Calculated properties

Cd5Hg2Te7 (R3m, No. 160), (0001) biaxial strain, ε∥ = +3%, ε⊥ = 0 by r²SCAN => average nearest-neighbor distance 2.881 Å, shortest bond length from Cd to its first coordination sphere 2.875 Å, longest Cd–X distance (X = first-shell neighbor) 2.906 Å
TiRu3 (Imm2), on the lattice of CrRu3 by GGA-PBEsol => density of states N(E) averaged over approximately EF ± 0.2 eV 0.893 states/eV per atom, mean Fermi speed 4.012 10⁵ m/s
CaAgS2 (P4/mmm, No. 123) by SevenNet-l3i5 (machine-learned potential) (remark: without LO-TO splitting) => highest phonon wavenumber at q = 0 (without LO–TO splitting) 302 cm-1
LaPtSnSi (Cmcm, No. 63) by r²SCAN => formation enthalpy -1.06 eV/atom